HSE06 hybrid DFT gives a C atom (bonded to 3 C at 1.52 to 1.56 Å; 0.5 Å from the defect's centre; 5.7 Å into the 4H-SiC from the interface at the Si face (0001) of 4H-SiC) at a Si vacancy (charge +1; spin moment 1 μB; 5.8 Å into the 4H-SiC from the interface at the Si face (0001) of 4H-SiC) in a stack of SiO₂ on the polar planes of SiC (4H polytype) (remark: one small model of the interface; atoms move off their sites) an IAO partial charge on C in the ground state of -0.04 e.